{"formula": "reaction NiCp(NO)(g) → Ni(s) + 13/4 C(s) + 1/2 CO2(g) + 1/2 N2(g) + 5/4 CH4(g)", "xc": "rev-vdW-DF2", "remark": "this method missed its lab check, putting depositions too far uphill", "ΔEel for the reaction [eV]": -4.15, "ΔG_rxn (200 °C, each gas at 1 bar) [eV]": -4.89, "ΔG_rxn (300 °C, each gas at 1 bar) [eV]": -5.03, "ΔG_rxn (400 °C, each gas at 1 bar) [eV]": -5.16}